Calculated properties

Crystal; System; Theory; Remark; Result
H/Si(100)-(2×1) with H-Si-Si-H dimers; etch step (*Si)2(*SiH)Si(OCH3) + HCl(g) → (*Si)2SiCl(OCH3) + *SiH2 (HCl breaking the Si-Si dimer bond), simulation box with 1.18 nm² in-plane area; rev-vdW-DF2//r2SCAN+rVV10; r2SCAN+rVV10 missed its lab check on barriers; "ΔE‡ relative to the adsorbed reactants 1.21 eV; transition-state energy relative to the separated reactants 0.84 eV; backward activation energy Ea,b 1.78 eV"
amorphous SiO2 with 4.1 F per nm²; "etch step (*O)SiF3 + CF2(g) → SiF3-CF2-*O (CF2 inserting into the Si-O back bond; once the site has reacted with 2 HF), at a site with one Si that starts bonded to F at 1.56, F at 1.57, F at 1.57 and O at 1.60 Å, whose 1.60 Å bond breaks, 1.45 nm² cell"; HSE06-D3(BJ)//r2SCAN+rVV10 with a CCSD(T) cluster correction; "r2SCAN+rVV10 missed its lab check on barriers; one patch of a glass that a learned potential made; one site of one small amorphous model; the surface is metastable, as it has a lower form"; "ΔE‡ relative to the adsorbed reactants 1.27 eV; transition-state energy relative to the separated reactants 1.05 eV; backward activation energy Ea,b 1.10 eV; overall activation energy (maximum energy increase from any state to any subsequent state) 1.27 eV"
(111) surface of germanium with one H atop every top-layer Ge atom; etch step (*Ge)GeCl3 + H(g) → *Ge• + GeHCl3(g) (H• breaking the last Ge-Ge back bond), periodic surface cell, 1.25 nm² in area; r2SCAN+rVV10; "this method missed its lab check on barriers; its electronic state is in doubt; semilocal DFT tends to lower or remove radicals' barriers"; "intrinsic barrier from the adsorbed state 0.27 eV; transition-state energy relative to the separated reactants 0.22 eV; activation energy of the reverse reaction, measured from an intermediate 1.13 eV; overall energy barrier, desorption included (largest energy rise from any state to any later state) 0.32 eV"